At the vdW-DF-cx level, N_S (site 4 of 5) in Sn3PtS7Se in Cm (1 in every 14 substituted) (remark: doubtful: it includes the strain energy of another functional's geometry) shows a substitutional energy of 2.64 eV.